DFT results

When a (1 1 0) slab of Y2ScCu3 in P4/mmm (9.5 Å thick layer) is calculated with r2SCAN+D3(BJ)-ATM, the WF is 3.31 eV.

When FeAl2 in P4/mmm is calculated with SCAN+rVV10, the density of states N(E) averaged over approximately EF ± 0.4 eV is 0.393 states/eV per atom, the spin polarization ratio near the Fermi energy is -4.80 % and the max. atomic spin moment ms is 1.535 Bohr magnetons.

When Ca6AuAg in I4/mmm is calculated with PET-OMAD-S (machine-learned potential), the Voigt–Reuss–Hill shear modulus is 13.98 GPa, the VRH-averaged elastic modulus E is 35.54 GPa, the elastic stiffness c11 is 40.89 GPa, the elastic stiffness c12 is 23.00 GPa, the elastic stiffness c13 is 17.21 GPa and the elastic stiffness c33 is 37.24 GPa.

We ran MACE-MPA-0 (machine-learned potential) on Zr4AgZn in P4/mmm and found that its frequency of the lowest Γ-point optical mode (negative values denote imaginary frequencies) is 74.29 cm^-1.

When a (0 0 1) slab of CoGa2 in Cmcm (12.1 Å thick layer) is calculated with r²SCAN, the density of states N(E) averaged over approximately EF ± 0.2 eV is 0.505 states/eV per atom.

We ran HSE06 on a (1 1 0) slab of CrPd4 in I4/m (4.3 Å thick layer) (remark: not the ground state) and found that its magnetic moment per atom is 0.82 μB per atom.

We ran mBEEF on a 2D sheet of SnSSe in C2/c (3-layer-thick film) (remark: doubtful) and found that its electron effective mass is 0.41 m₀.

When a (1 0 0) slab of PuPt2Si2 in P4/nmm (6.3 Å thick layer) is calculated with r²SCAN (remark: not the ground state), the magnetic moment per atom is 1.10 μB per atom.

We ran HSE06 on SrLaRu2Si2 in P4mm and found that its density of states N(E) averaged over approximately EF ± 0.4 eV is 0.487 states/eV per atom.

When a (0 0 1) slab of IrSb2 in P21/c (6.1 Å thick layer) is calculated with HSE06, the WF is 4.26 eV.

When PdAuAl4 in P4/mmm is calculated with HSE06 (remark: doubtful: it includes the strain energy of another functional's geometry), the enthalpy of formation is -0.59 eV atom⁻¹.

We ran GGA-PBEsol on cobalt substituting for copper in Mn2Pd5Cu in I4/mmm (sublattice concentration 1/4) and found that its energy of substitution is 0.81 eV.

We ran GGA-PBEsol on YScCSe in R3m and found that its Voigt–Reuss–Hill shear modulus is 67.43 GPa, its VRH-averaged elastic modulus E is 168.3 GPa, its elastic stiffness c11 is 193.6 GPa, its elastic stiffness c12 is 74.37 GPa, its elastic stiffness c13 is 56.23 GPa and its elastic stiffness c33 is 241.3 GPa.

We ran PET-MAD-S 1.6+D3(BJ) (machine-learned potential) on CsNaLi4Bi2 in P3m1 (remark: doubtful: the cell and its end members may not have kept one structure) and found that its mixing energy relative to CsNa5Bi2 and CsLi5Bi2 in the P3m1 structure is 1.332 meV atom⁻¹.

When gadolinium substituting for cadmium in zinc blende CdS in F-43m (sublattice concentration 1/16) is calculated with EV93 (remark: doubtful), the net spin magnetisation per cell is 6.829 Bohr magnetons and the max. atomic spin moment ms is 6.547 Bohr magnetons.

When a (10-10) slab of NbCo2 in P63/mmc (4.1 Å thick layer) is calculated with HSE06, the density of states N(E) averaged over approximately EF ± 0.2 eV is 0.336 states/eV per atom, the spin polarization ratio near the Fermi energy is 5.75 % and the max. atomic spin moment ms is 1.964 Bohr magnetons.

When a (11-20) slab of Pb2SnS2Te in P-3m1 (6.4 Å thick layer) is calculated with HSEsol, the calculated Eg is 0.00 eV.

When a (001)-oriented slab of Ti2TaNb8 (≈12-Å-thick layer with the outermost Nb substituted by Zr, indices in the ordered crystal's lattice basis) is calculated with r²SCAN, the density of states N(E) averaged over approximately EF ± 0.2 eV is 1.368 states/eV per atom.

When sulfur substituting for oxygen (4-fold site) in orthorhombic perovskite CaZrO3 (sublattice concentration 1/24) is calculated with HSE06, the calculated widest band gap in the vicinity of the Fermi level is 4.794 eV and the calculated ε(lowest unoccupied) − ε(highest occupied) is 4.794 eV.

We ran GGA-PBEsol on a neutral selenium vacancy in a sheet of HgSe (32-atom simulation cell, Hg-rich chemical potentials) and found that its defect formation energy is 0.73 eV.

We ran LDA on Cl substituting for O in LaCuO3 in R-3c (1 in 24) and found that its density of states N(E) averaged over approximately EF ± 0.4 eV is 0.278 states/eV per atom.

When the (010) surface of IrSiTe in P21/c (6.3 Å film) is calculated with HSE06, the average nearest-neighbor distance is 2.397 Å, the separation of the film's two opposite outermost atomic planes is 4.833 Å and the shortest interatomic contact is 2.276 Å.

We ran PET-OMat-S (machine-learned potential) on a neutral Hf vacancy (12-fold site) in Hf6PtAl2 in P-62m (27-atom cell, from the pure elements) and found that its defect formation energy is 2.31 eV.

When the (100) surface of Co2Pt in Pnma (7.7 Å film) is calculated with MEAM (force field), the surface energy σ is 2.25 J m-2.